DFT results

BiSr₄AsO (I4mm, No. 107) by AMSET without the carriers' screening of phonons (r²SCAN's bands fitted to HSE06's, with spin-orbit coupling) -> fraction of electron scattering due to polar phonons in the pure crystal at 600 K 98 %, AMSET peak σS² along the most favourable axis divided by σS² along the least favourable axis at equal n-type doping and 600 K 8.4, (S²σ)_max along the best-performing axis (n-type, T = 600 K, AMSET) 4.7 μW/(cm K²), electron conductivity σ_n at 600 K (10¹⁹ electrons/cm³, AMSET) 34 S/cm, μ_n from AMSET at 600 K and 10¹⁹ electrons/cm³ 21 cm²/(V s)
RbNaAl2Bi2Sb6 (Pmn21), temperature: 600, bands: hse06, carriers: electrons, doping: 19 by AMSET without the carriers' screening of phonons (r²SCAN's bands fitted to HSE06's, with spin-orbit coupling) -> fraction of electron scattering due to polar phonons in the pure crystal at 600 K 82 %, polar optical phonon scattering rate of electrons in the pure crystal at 600 K 66.8 per ps, electron conductivity σ_n at 600 K (10¹⁹ electrons/cm³, AMSET) 80 S/cm, AMSET-predicted Seebeck coefficient α at 600 K for 10¹⁹ cm⁻³ electron doping -369 μV/K
Ag₅YBa₂S₆ (C2/m, No. 12) by AMSET without the carriers' screening of phonons (r²SCAN's bands fitted to HSE06's, with spin-orbit coupling) -> fraction of electron scattering due to polar phonons in the pure crystal at 600 K 99 %, AMSET peak σS² along the most favourable axis divided by σS² along the least favourable axis at equal n-type doping and 600 K 6.0, (S²σ)_max along the best-performing axis (n-type, T = 600 K, AMSET) 8.6 μW/(cm K²), electron conductivity σ_n at 600 K (10¹⁹ electrons/cm³, AMSET) 14 S/cm, μ_n from AMSET at 600 K and 10¹⁹ electrons/cm³ 8 cm²/(V s)
SnBeSb₂ (I4̄2d, No. 122) by AMSET without the carriers' screening of phonons (r²SCAN's bands fitted to HSE06's, with spin-orbit coupling) -> fraction of electron scattering due to polar phonons in the pure crystal at 600 K 93 %, AMSET peak σS² along the most favourable axis divided by σS² along the least favourable axis at equal n-type doping and 600 K 6.4, (S²σ)_max along the best-performing axis (n-type, T = 600 K, AMSET) 66.0 μW/(cm K²), electron conductivity σ_n at 600 K (10¹⁹ electrons/cm³, AMSET) 345 S/cm, μ_n from AMSET at 600 K and 10¹⁹ electrons/cm³ 212 cm²/(V s)
BaSe2 (C2221), temperature: 600, bands: hse06, carriers: electrons, doping: 19 by AMSET without the carriers' screening of phonons (r²SCAN's bands fitted to HSE06's, with spin-orbit coupling) -> fraction of electron scattering due to polar phonons in the pure crystal at 600 K 86 %, polar optical phonon scattering rate of electrons in the pure crystal at 600 K 231.5 per ps, electron conductivity σ_n at 600 K (10¹⁹ electrons/cm³, AMSET) 31 S/cm, AMSET-predicted Seebeck coefficient α at 600 K for 10¹⁹ cm⁻³ electron doping -496 μV/K
Bi₄Pb₇Te₁₃ (P1̄, No. 2), temperature: 600, carriers: electrons, doping: 19 by r2SCAN -> fraction of electron scattering due to polar phonons in the pure crystal at 600 K 90 %, polar optical phonon scattering rate of electrons in the pure crystal at 600 K 93.2 per ps, deformation potential Ξ of the conduction band 1.7 eV, electronic contribution to the dielectric constant as entered in AMSET 23.9
InCsSb₄ (Pnma, No. 62), temperature: 600, bands: hse06, carriers: electrons, doping: 19 by AMSET without the carriers' screening of phonons (r²SCAN's bands fitted to HSE06's, with spin-orbit coupling) -> fraction of electron scattering due to polar phonons in the pure crystal at 600 K 82 %, polar optical phonon scattering rate of electrons in the pure crystal at 600 K 42.0 per ps, electron conductivity σ_n at 600 K (10¹⁹ electrons/cm³, AMSET) 184 S/cm, AMSET-predicted Seebeck coefficient α at 600 K for 10¹⁹ cm⁻³ electron doping -257 μV/K
Cd5Te4S (R3m) by AMSET without the carriers' screening of phonons (r²SCAN's bands fitted to HSE06's, with spin-orbit coupling) -> fraction of electron scattering due to polar phonons in the pure crystal at 600 K 96 %, AMSET peak σS² along the most favourable axis divided by σS² along the least favourable axis at equal n-type doping and 600 K 1.1, (S²σ)_max along the best-performing axis (n-type, T = 600 K, AMSET) 3.4 μW/(cm K²), electron conductivity σ_n at 600 K (10¹⁹ electrons/cm³, AMSET) 152 S/cm, μ_n from AMSET at 600 K and 10¹⁹ electrons/cm³ 95 cm²/(V s)